With harmonic transition-state theory on rev-vdW-DF2, we obtain for the conversion of adsorbed Ir(CH2CHCH2) and adsorbed oxygen into adsorbed Ir(CH2CHCH) and adsorbed OH on Ir(111) (remark: this method missed its lab check on barriers) a log10(kf/s⁻¹) at 200 °C, per site at unit coverages of -1.1, a log10(kf/s⁻¹) at 300 °C, per site at unit coverages of 1.2, a log10(kf/s⁻¹) at 400 °C, per site at unit coverages of 2.8 and a log10 of the reverse rate constant in s⁻¹ at 300 °C, per site at unit coverages of 6.4.

Calculations on the elementary step CH3NCH* + * → CH3NC* + H* on Ru(0001) with harmonic transition-state theory on RPBE//rev-vdW-DF2 yield a log₁₀ of the forward rate constant kf (s⁻¹) at 200 °C of 7.6, a log₁₀ of the forward rate constant kf (s⁻¹) at 300 °C of 8.6, a log₁₀ of the forward rate constant kf (s⁻¹) at 400 °C of 9.4 and a log10 of the reverse rate constant in s⁻¹ at 300 °C, per site at unit coverages of 7.0.

Calculations on surface decomposition of SiCl4* to SiCl3* + Cl* on the Si termination of tetragonal-phase MoSi2(112) with harmonic transition-state theory on rev-vdW-DF2 (remark: this method missed its lab check on barriers) yield a log₁₀ of the forward rate constant kf (s⁻¹) at 200 °C of 4.0, a log₁₀ of the forward rate constant kf (s⁻¹) at 300 °C of 5.5, a log₁₀ of the forward rate constant kf (s⁻¹) at 400 °C of 6.5, a log10 of the reverse rate constant in s⁻¹ at 300 °C, per site at unit coverages of -7.3 and a log10 γ at 300 °C, γ = reaction probability per gas-surface collision of -7.0.

With harmonic transition-state theory on optB88-vdW//rev-vdW-DF2, we obtain for the reaction SiC* → C* + Si* on Si-terminated C54-TiSi2(111) (remark: the same calculation in rev-vdW-DF2 missed its lab check on barriers) a log₁₀ of the forward rate constant kf (s⁻¹) at 200 °C of 0.5, a log₁₀ of the forward rate constant kf (s⁻¹) at 300 °C of 2.6 and a log₁₀ of the forward rate constant kf (s⁻¹) at 400 °C of 4.2.